DFT results

compound, functional, remark, log10 of the high-pressure-limit rate constant in s⁻¹ at 200 °C, log10 of the high-pressure-limit rate constant in s⁻¹ at 300 °C, log10 of the high-pressure-limit rate constant in s⁻¹ at 400 °C
gas-phase reaction Pb(OiPr)4 → PbH(OiPr)3 + Me2CO, transition-state theory on PBE0-D3(BJ), not checked against measurements, -4.5, -1.2, 1.2
the gas-phase reaction BCl2(StBu) → BCl2(SH) + Me2C=CH2, transition-state theory on CCSD(T)//PBE0-D3(BJ), not checked against measurements, -10.8, -6.4, -3.3